* Ag2LuGaSe2Te2 in C2: DFT-LDA theoretical band gap 0.67 eV
* HfTiWC2 in R3m: HSEsol density of states within about 0.2 eV of the Fermi level 0.199 states/eV per atom
* mercury lead selenide HgPbSe2 in Cm, at a pressure of 4 GPa: PET-OMat-S+D3(BJ) (machine-learned potential) volume 25.9 Å³ per atom
* scandium zirconium tantalum oxide ScZrTaO6 in P4_2nm, -1.2% (001) biaxial strain: DFT (PBEsol) (remark: without LO-TO splitting) top optical phonon 836 cm⁻¹
* CaWO4 in I41/a, at 3 GPa: DFT (PBEsol) lowest optical phonon at the zone centre (negative if imaginary) 74.63 cm⁻¹
* chromium germanide CrGe4 in Im-3m: LAK (remark: doubtful: it includes the strain energy of another functional's geometry) energy of formation 0.41 eV per atom
* La-Y-Al compound La3YAl8 in P3m1: OFR2 density of states within about 0.4 eV of the Fermi level 0.599 states/eV per atom
* TaNi5 in Cmmm: MGGAC density of states within about 0.2 eV of the Fermi level 0.780 states/eV per atom
* Ta2Mo3C2N3 in P-6m2: HSE06 hybrid DFT density of states within about 0.2 eV of the Fermi level 0.182 states/eV per atom
* Sc3Co2Ga in P4/mmm: HSE06 hybrid DFT volume 17.3 Å³ per atom
* La2PtAl3 in R-3m: MACE-MPA-0 (machine-learned potential) bulk modulus 75 GPa
* Zn5S2SeTe2 in Cm, +2% (001) biaxial strain: Stillinger-Weber (force field) energy relative to the unstrained cell 7.675 meV/atom, mean in-plane stress, positive in tension 2.513 GPa
* GeSi3 in I-42d, uniaxially strained by -3% along [100]: GFN1-xTB (tight binding) energy relative to the unstrained cell 5.264 meV/atom, uniaxial stress, positive in tension -2.428 GPa
* Ge2NiCl6 in P-3: MS1 mean electron mass 3.33 electron masses
* rubidium sodium rhodium hydride Rb2NaRhH6 in P-3m1: HSE06 hybrid DFT mean electron mass 0.90 electron masses
* Al3SbTe2 in Immm: r2SCAN+D3(BJ)+SOC (remark: doubtful: it includes the strain energy of another functional's geometry) energy of formation -0.17 eV per atom